Calculated properties

compound & case & functional & remark & result \\
\hline
gas-phase ion-pair formation e⁻ + CuCp(C2Me2) → CuCp⁻ + MeC≡CMe⁺ + e⁻ & C2Me2: 2-butyne & ωB97M-V//ωB97X-D3(BJ) & not checked against measurements; a structure keeps a stray imaginary mode & thermochemical threshold at 0 K 10.07 eV \\
bulk ZnO (P63mc) in which molybdenum occupies 6.25% of the zinc positions (impurity density 2.6×10²¹ cm⁻³) & periodic array of neutral dopants, at the undoped r2SCAN lattice, no spin-orbit coupling & LAK on r2SCAN geometries & not checked against measurements & mean energy of the lowest minority-spin Mo d level in the conduction band (above the valence band edge) 4.20 eV; bottom of the lowest minority-spin Mo d level in the conduction band (above the valence band edge) 4.06 eV; top of the lowest minority-spin Mo d level in the conduction band (above the valence band edge) 4.38 eV; filling of the lowest minority-spin Mo d level in the conduction band 0.0 %; share on Mo of the lowest minority-spin Mo d level in the conduction band 71 % \\
bare Ru(0001) surface & reaction HfCpCl3 → Hf(C5H5)Cl2* + Cl* (HfCpCl3 = trichloro(cyclopentadienyl)hafnium) at a full inhibitor layer of aniline (bound by aniline → C6H6N* + ½ H2; 1.9 per nm²), 1.57 nm² cell & r2SCAN+rVV10 & an unconfirmed saddle; the inhibitors move aside, over an unknown barrier & q$_{Bader}$ of the reacting Hf atom at the transition state 2.04 e; q$_{Bader}$ of the reacting Cl atom at the transition state -0.62 e \\
[MnF(H$_2$O)$_5$]⁺(aq) + F⁻(aq) ⇌ [MnF$_2$(H$_2$O)$_4$](aq) + H$_2$O & - & ωB97M-V/SMD//B3LYP-D4 with no outer waters & this method missed its lab check; the method's mean absolute error on like measurements is 8.1 log units & binding constant expressed as log10 K at 25 °C 10.6; standard Gibbs free energy change for the reaction at 25 °C -60.7 kJ mol⁻¹ \\
interstitial nitrogen in a stack of amorphous HfO$_2$ sandwiched between Pt(111) electrodes & 0.9 Å from the electrode's outer plane at interface 1, 9.9×10¹³ per cm² & DFT (PBEsol) & one site in one model & number of electrons transferred from the defect to the electrode (Bader) -0.85; Bader partial charge of N -0.88 e \\
t-HfO$_2$:La (P42/nmc) with 12.5% La on the cation sublattice and 3.12% charge-compensating V_O on the O sublattice & clamped to the polar phase's (111) plane at +2% biaxial strain, in its own lowest orientation, one quasi-random Hf28La4O62 cell & DFT (LDA) & not checked against measurements; the tetragonal cell is distorted, and is tetragonal only on average & ⟨ε$_∞$⟩ 5.07 \\
pristine Cu(100) & Cl atom (bonded to 4 Cu of the surface) of reacted MoO2Cl2 (split into ClMoO2 (on Cu) and Cl (on Cu)), coverage 0.99 per nm² & r2SCAN ΔSCF on r2SCAN+rVV10 geometries & not checked against measurements; other products may be lower & Cl 2p3/2 binding energy shift relative to Cl bonded to Mo in gas-phase MoO$_2$Cl$_2$ (work function of the adsorbate-free surface added) -3.24 eV; Cl 2p3/2 binding-energy shift excluding final-state relaxation, relative to Cl bound to Mo in gaseous MoO$_2$Cl$_2$ and aligned to the vacuum level by adding the adsorbate-free work function -0.36 eV; final-state relaxation contribution to the Cl 2p3/2 chemical shift from chlorine bonded to molybdenum in the free MoO$_2$Cl$_2$ molecule, vacuum-referenced by adding the adsorbate-free surface's work function -2.88 eV \\
In-Ga-Zn oxide (amorphous, 2:1:1 metal atomic ratio) & O atom (neighbours Ga at 1.85 Å (which has 4 O), Zn at 1.99 Å (4 O), In at 2.07 Å (4 O); 2.1 Å from the defect) at an O vacancy (charge +2; the missing O was bonded to 2 In and 1 Zn; nearest metals In at 2.5 Å, In at 2.5 Å, Zn at 2.6 Å, Ga at 2.7 Å and Ga at 3.4 Å) & LAK on r2SCAN geometries & such values missed their lab check; a learned potential made the glass & ¹⁷O NMR quadrupolar coupling parameter C_Q 4.58 MHz; electric field gradient asymmetry parameter 0.32 \\